LAK on r2SCAN geometries gives the nearest metal to an H on metal at interstitial H (charge -1) in a-InGaZnO₄ obtained at a quenching rate of 270 K ps⁻¹ (remark: such values missed their lab check, which had only other elements; a learned potential made the glass; some sites include a lasting rearrangement of the glass; most sites probably have a lower form) an average absolute ¹¹⁵In quadrupole coupling constant C_Q over 6 sites occupied by In of 315 MHz, a lower end of the range of ¹¹⁵In C_Q magnitudes at 6 indium sites of 160 MHz, a highest absolute value of C_Q(¹¹⁵In) across 6 sites occupied by indium of 480 MHz and a 1σ scatter of absolute ¹¹⁵In C_Q values over 6 sites occupied by In of 109 MHz.
r2SCAN meta-GGA predicts that a metal with a share of the trapped electrons at interstitial H (charge -1; with two electrons trapped on metals) in amorphous oxide with a metal composition of In:Ga:Zn = 3:1:1 (remark: such values missed their lab check, which had only other elements; a learned potential made the glass; most sites may ionize in a larger cell; most sites include a lasting rearrangement of the glass; most sites are probably less stable than at charge +1) has an average absolute ¹¹⁵In quadrupole coupling constant C_Q over 17 sites occupied by In of 275 MHz, a lower end of the range of ¹¹⁵In C_Q magnitudes at 17 indium sites of 132 MHz, a highest absolute value of C_Q(¹¹⁵In) across 17 sites occupied by indium of 448 MHz, a 1σ scatter of absolute ¹¹⁵In C_Q values over 17 sites occupied by In of 103 MHz, a mean abs(C_Q) of ¹¹⁵In bonded to 3 O (4 sites) of 346 MHz and a mean abs(C_Q) of ¹¹⁵In bonded to 4 O (8 sites) of 300 MHz.
r2SCAN meta-GGA gives the metal atom (of those within 4 Å) whose 1s level changes most at interstitial H (charge +1) in amorphous oxide with a metal composition of In:Ga:Zn = 5:1:3 (remark: such values missed their lab check, which had only other elements; a learned potential made the glass; some sites include a lasting rearrangement of the glass) an average absolute ¹¹⁵In quadrupole coupling constant C_Q over 8 sites occupied by In of 218 MHz, a lower end of the range of ¹¹⁵In C_Q magnitudes at 8 indium sites of 78 MHz, a highest absolute value of C_Q(¹¹⁵In) across 8 sites occupied by indium of 360 MHz, a 1σ scatter of absolute ¹¹⁵In C_Q values over 8 sites occupied by In of 101 MHz, a mean abs(C_Q) of ¹¹⁵In bonded to 5 O (5 sites) of 281 MHz and a mean abs(C_Q) of ¹¹⁵In bonded to 6 O (3 sites) of 113 MHz.